With PBEsol, we obtain for Zr2InN (P63/mmc) (+1.5% biaxial strain in the (0001) plane, other dimensions held) (remark: without LO-TO splitting) a highest optical phonon frequency at Γ of 505 1/cm.